Calculated properties

crystal  symmetry  case  theory  remark  distance between the Ta-Ta neighbours that the load stretches most (at 8% mean linear strain) [Å]  distance between the Ta-Ta neighbours that the load stretches most (at 10% mean linear strain) [Å]  distance between the Ta-Ta neighbours that the load stretches most (at 12% mean linear strain) [Å]  distance between the Ta-Ta neighbours that the load stretches most (at 14% mean linear strain) [Å]  distance between the Ta-Ta neighbours that the load stretches most (at 16% mean linear strain) [Å]  distance between the Ta-Ta neighbours that the load stretches most (at 18% mean linear strain) [Å]
Ta  Im-3m  in hydrostatic tension  r²SCAN  past the first instability in r2SCAN  3.089  3.146  3.204  3.261  3.318  3.375